[the study of a defect (r²SCAN, along one configuration coordinate)] Be3Se4Zn [Pmn21], arsenic substituting for selenium (AsSe): room-temperature spectral width of the acceptor emission = 0.37 eV, HR factor of the defect = 8.3
[DFT-PBEsol] GeTi [Pnma]: volumetric mass density = 6.41 g/cm³, D(E_F) = 0.23 per eV per atom [experiment: GeTi (orthorhombic, Pmm2): density = 5.86 g/cm³]
[DFT-r2SCAN] Ge2Sc(130) surface [Cmcm]: WF = 4.17 eV
[DFT-HSE06] O6ReTa [Pc]: computed smallest direct band-gap energy E_g,dir = 1.53 eV
[r²SCAN+rVV10] HfSi2N4 [R-3m]: average volume per atom = 10.9 Å^3/atom
[DFT-r2SCAN] Hf4InPb2N2 [P63/mmc]: magnetization M = 0.00 Bohr magnetons per atom
[G0W0 with spin-orbit coupling] Cd2Te3Zn [Cc]: computed band gap = 1.74 eV
[DFT-PBEsol] YTa3C4 [R-3m], (01-15) surface: E_surf = 2.07 J/m²